DFT-r2SCAN gives Y7Pd2Zn [P4/mbm, no. 127] a zz component of the Pd electric-field-gradient tensor in its principal axis system of 8.42 ×10²¹ V/m², an EFG asymmetry parameter η at the Pd site of 0.24, a Pd quadrupolar coupling constant CQ (absolute value) of 134 MHz, a highest Pd NQR frequency of 39.9 MHz, a zz component of the Zn electric-field-gradient tensor in its principal axis system of 0.13 ×10²¹ V/m² and an EFG asymmetry parameter η at the Zn site of 0.00.